Simulation summary

HSE06 predicts that interstitial Be in diamond cubic Si in Fd-3m (in its lowest form at each charge) has a Fermi level above E_V at which the stable charge state changes between +2 and +1, for a hydrostatic volume change of -1.5% of 0.400 eV, a Fermi level above E_V at which the stable charge state changes between +2 and +1, for a hydrostatic volume change of +1.5% of 0.385 eV, an E_v-referenced +2/+1 charge-state transition energy at -2% biaxial strain in the (001) plane, most favourable orientation of 0.308 eV, an E_v-referenced +2/+1 charge-state transition energy at +2% biaxial strain in the (001) plane, most favourable orientation of 0.211 eV, an ε(+2/+1) − E_VBM for the lowest-energy orientation under [110] uniaxial stress at -1% strain of 0.293 eV and an ε(+2/+1) − E_VBM for the lowest-energy orientation under [110] uniaxial stress at +1% strain of 0.317 eV.

r2SCAN on r2SCAN+rVV10 geometries predicts that a C atom (in C6H17HfN2O; bonded to 3 H and N; one of 2 alike) of the adsorbed product of the step O-Hf(NEtMe)3* + H2O → O-Hf(NEtMe)2(OH)* + HNEtMe (earlier: Hf(NEtMe)4 binds at O-H and loses NEtMe as HNEtMe) on surface-hydroxylated (0001) α-Al2O3 (areal density of bridging OH = 15.3 nm⁻²) (θ = 0.73 nm⁻²) (remark: the product may have lower forms) has a Bader atomic charge q(C) in the electronic ground state of 0.42 e, a final-state partial charge on C from Bader analysis, including the charge of the core hole of -0.74 e, an adsorbate Bader electron gain in the core-hole state (overstates charge transfer) of 0.11 and a peak-to-peak variation of the initial-state carbon 1s shift among like atoms of 0.10 eV.

HSE06 on r2SCAN geometries gives an O atom (bonded to 3 In and 1 Zn; 3.30 Å from the defect) at an O vacancy holding two H (charge +2; as one H on metal and a hydroxyl; the missing O was bonded to 2 In and 2 Zn; nearest metals Zn at 1.9 Å, In at 2.0 Å, In at 2.3 Å, Zn at 3.0 Å and Zn at 3.5 Å) in amorphous indium-zinc oxide (1:2 In:Zn) (remark: such values missed their lab check; a learned potential made the glass) a ¹⁷O C_Q of 2.59 MHz.

r2SCAN ΔSCF on HSE06 geometries predicts that a Hf atom (bonded to 6 O at 1.95 to 2.58 Å; 5.7 Å into the amorphous HfO2 from the interface) in a stack of GaAs(110) with an overlayer of HfO2 (remark: atoms' shifts narrowly missed their lab check; one small model of the interface; a final state kept from drawing electrons into an empty level; the frozen core made Hf's shifts 21% too large in test molecules) has a Hf 4f XPS peak shift towards higher binding energy from the average position inside the amorphous HfO2 of -0.05 eV.

LAK on r2SCAN geometries predicts that a Zn atom (bonded to 5 O; to 4 O without the defect; 4.00 Å from the defect) at interstitial H (charge -1; as H on metal; nearest metals Zn at 1.8 Å, In at 2.0 Å, Ga at 2.8 Å, Ga at 3.1 Å and In at 3.2 Å) in amorphous-phase InGaZnO4 (remark: such values missed their lab check; a learned potential made the glass; usually not the lowest form at this charge) has an electric quadrupole interaction constant C_Q(⁶⁷Zn) of -22.1 MHz.

r2SCAN gives an O atom (bonded to 1 In and 2 Ga; 3.11 Å from the defect) at interstitial H (charge +1; as a hydroxyl; nearest metals Ga at 2.4 Å, Ga at 2.4 Å, Ga at 2.7 Å, Ga at 2.8 Å and Ga at 3.0 Å) in amorphous indium-gallium oxide (1:2 In:Ga) (remark: such values missed their lab check; a learned potential made the glass; includes a lasting rearrangement of the glass) a ¹⁷O C_Q of 6.42 MHz and an asymmetry parameter of the nuclear quadrupole interaction of 0.28.

harmonic transition-state theory on r2SCAN+rVV10//rev-vdW-DF2 gives the reaction Ta(NH2)F5* → Ta(NH2)F4* + F* on N-terminated ε-TaN(10-11) (remark: the same calculation in rev-vdW-DF2 missed its lab check on barriers; a bond is so stretched that an adsorbate may be little more than its pieces; the path may not begin at the reactant's pose; the saddle is mainly another motion than the bond's breaking) a log10 k_fwd (s⁻¹) at 200 °C of 10.7, a log10 k_fwd (s⁻¹) at 300 °C of 11.2 and a log10 k_fwd (s⁻¹) at 400 °C of 11.5.

ωB97X-D3(BJ) gives gaseous TiF(NMe2)⁺ (doublet, cation of: (dimethylamido)fluorotitanium) a net Hirshfeld charge on the Ti atom of 1.00 e, a net Hirshfeld charge on the F atom of -0.22 e, a sum of Hirshfeld atomic charges in the dimethylamido ligand of 0.22 e, a Hirshfeld spin population ρ_spin(Ti) of 1.03, a Hirshfeld spin population ρ_spin(F) of 0.00 and a NMe2 Hirshfeld spin population of -0.03.